| Crystal | System | Theory | Lowest optical phonon frequency at q = 0 [cm⁻¹] |
|---|---|---|---|
| solid In2(mmp)2(Me)4 | molecular crystal, space group P21/c, 2 formula units per primitive cell | rev-vdW-DF2 | 28 |